Simulation summary

| formula | symmetry | functional | reflectance (450 nm) [%] | reflectance (550 nm) [%] | reflectance (633 nm) [%] | reflectance (650 nm) [%] |
|---|---|---|---|---|---|---|
| BaAuGa2Sn | Imm2 | r²SCAN | 55 | 54 | 55 | 56 |
| PdCuSe2 | P-1, #2 | r²SCAN | 40 | 43 | 43 | 44 |